Computed values

## SnSiGe<sub>2</sub> [C2/m], (1 0 0) surface plane, d<sub>slab</sub> = 20.5 Å, hydrogen termination
SCAN results
remark: doubtful: it includes the strain energy of another functional's geometry
surface energy referenced to the bulk and molecular H<sub>2</sub>: 0.293 J/m^2